r²SCAN ΔSCF on r²SCAN+rVV10 geometries run on bare Cu(111) surface, surface Cu atom (bonded to 9 Cu, and to N of the adsorbate; 0.2 Å above the adsorbate-free surface's top heavy atom) beside intact adsorbed Ge(NMe2)4, θ = 1.14 nm⁻² (remark: its lab check passed, but had no case like this) finished: Cu 2p3/2 binding energy (referenced to the Fermi level, calibrated to one measured line) = 932.42 eV, ΔBE(Cu 2p3/2) vs. the substrate peak = -0.38 eV, initial-state part of BE(Cu 2p3/2) − BE(substrate Cu 2p3/2) = -0.40 eV, Cu 2p3/2 XPS shift due to final-state effects, measured from the substrate's own peak = 0.02 eV